DFT results

- monoclinic PtSnS$_4$ in P2/m, +1% equibiaxial strain in (001): PBE+D3(BJ) hole eff. mass (directional harmonic avg.) 0.539 m_0, strain-induced change in total energy 1.224 meV/atom, average in-plane normal stress (+ tensile, − compressive) 1.048 GPa
- HfZrN2 in P4/nmm: DFT (PBE) lattice parameter a 3.227 Å, cell parameter along the c axis 9.142 Å, mass per unit volume 10.39 g/cm³, average nearest-neighbor distance ⟨d$_{NN}$⟩ 2.259 Å, shortest Hf–neighbor distance in the first coordination shell 2.244 Å, maximum first-shell Hf–neighbour separation r$_{max}$ 2.282 Å
- hexagonal diamond Sn: DFT-LDA elastic tensor component C$_{44}$ 19.73 GPa, Poisson's ratio (Hill) 0.276, H$_V$ (empirical estimate) 3.680 GPa, longitudinal wave velocity of the polycrystalline aggregate 3.696 km/s, transverse wave speed c$_T$ in a polycrystalline solid 2.056 km/s, elastic Debye temperature θ$_D$ 210.0 K [experiment: Sn (I41/amd): Knoop hardness 7.2 kgf/mm² (polycrystal, 50 g load), longitudinal speed of sound 3320 m/s (298 K, rolled), transverse speed of sound 1.61 km/s; Sn (phase not stated): Debye temperature 200 K (low-temperature limit); Sn (tetragonal, I41/amd): Poisson's ratio 0.33 (298 K)]
- hexagonal AlGaSc$_2$O$_6$ in P$\bar{6}$m2, -1% equibiaxial strain in (0001): DFT (PBEsol) calculated energy gap 3.33 eV
- rhombohedral BiNbLi$_2$O$_6$ in R$\bar{3}$, uniaxial strain ε = -1.5% along [0001]: DFT (PBEsol) avg. transverse strain ε$_T$ 0.506 %
- rhombohedral HfSiO$_4$ in R$\bar{3}$m: DFT-LDA (remark: doubtful) hole eff. mass (directional harmonic avg.) 1.859 m_0
- tetragonal CuCdO$_2$ in P4/mmm: SevenNet-l3i5 (machine-learned potential) bulk modulus B$_0$ 132 GPa
- orthorhombic FeHgBO$_4$ in Ccc2: PBE+U maximum site-projected spin moment 4.200 Bohr magnetons
- NaCl-type BaS: HSE03 calculated lowest direct bandgap 2.984 eV [experiment: smallest direct gap 3.94 eV (NaCl structure, 2 K, at X)]
- Sn6C5Ge in P3m1, at 8 GPa: revTPSS density of states N(E) averaged over approximately E$_F$ ± 0.4 eV 0.146 states/eV per atom
- tetragonal TaInSr$_2$O$_6$ in I4/m: LAK (remark: doubtful: it includes the strain energy of another functional's geometry) total energy with respect to the C2/m structure 3.61 meV/atom
- trigonal ordered WSe$_{1.5}$Te$_{0.5}$ in P3m1, uniaxial strain ε = -3% along [11$\bar{2}$0]: rev-vdW-DF2 cell volume per atom 21.3 Å^3/atom